Simulation summary

Crystal & System & Theory & Remark & Standard deviation of the defect formation energy across sites (q = +2) [eV] & Standard deviation of the defect formation energy across sites (q = 0) [eV] \\
\hline
oxygen vacancy, low-density amorphous InGaZnO$_4$, 4.75 g/cc & Fermi level at the conduction band edge, relative to ½O$_2$ & DD-PBE0 & a learned potential made the glass; not checked against measurements & 0.68 & 0.53 \\